ordered Sc₀.₅In₀.₅N (010) (Pmmn, orthorhombic), 6.9 Å thick film; GGA-PBE; CBM depth below vacuum: 2.88 eV